[r²SCAN] Cu2GeSSe2 (Cmc21), +1.2% biaxial strain in the (010) plane: longest distance from Se to its first shell of neighbours = 2.448 Å, strain normal to the (010) plane = -0.895 %
[GGA-PBEsol] AgSc4Zr (P4/mmm): formation energy = -0.07 eV per atom